First-principles data

Cs₂KAlCl₆ in Fm3̄m
functional: MS2
theoretical lowest direct bandgap: 5.466 eV

Ag₃AuSn₂ in P3̄m1
functional: MS0
ΔHf: 0.04 eV/atom

NbZnCu4 in F-43m
functional: MS1
ΔHf: 0.07 eV/atom

Pb₃ZnS₂Se₂ in R3m, keeping the Pb₃CdS₂Se₂ lattice
functional: SevenNet-0 (machine-learned potential)
remark: without LO-TO splitting
highest optical phonon frequency at Γ: 218 1/cm

CaZrP₂O₈ in C2/m, keeping the SrZrP₂O₈ lattice
functional: PBEsol
theoretical lowest direct bandgap: 3.806 eV

Ag₂Ga₂SSe₃ in C2
functional: r2SCAN
volume: 23.9 Å^3/atom

YZrAl₄ in F4̄3m
functional: LDA
ΔHf: -0.56 eV/atom

Sc₂As₂STe₅ in R3m
functional: BEEF-vdW
ΔHf: -0.69 eV/atom